Compound; Case; Method; Remark; Zero phonon line (electron capture at charge 0) [eV]; Relaxation energy (electron capture at charge 0) [eV]; Mean phonon energy (electron capture at charge 0) [meV]; Lower bound on the Huang Rhys factor (electron capture at charge 0); Classical barrier to nonradiative capture (electron capture at charge 0) [eV]; Emission peak if radiative (electron capture at charge 0) [eV]
B3 AlSb; substitutional tin impurity at the antimony site; DFT-HSE06; "may be too deep; a lower state may be missing; not checked against measurements"; 1.54; 0.19; 35; 5.4; 2.45; 1.35